Calculated properties

Within r²SCAN, the (001) surface of TbSnO3Cl in C2/m (remark: 4f levels left out) is found to have an ionisation energy of 7.78 eV.